Calculated properties

r2SCAN+rVV10 on rev-vdW-DF2 geometries predicts that an ordered monolayer of the carboxylic acid C12H24O3 (R-COOH → RCOO* + ½ H2, R = 11-hydroxyundecyl) on bare Al(111) substrate (coverage 3.63 molecules nm⁻², 1 per surface cell) (remark: this kind of calculation missed its lab check; such changes were mostly too negative; a thicker slab binds a little more weakly) has a work function difference (coated minus uncoated) of -1.39 eV.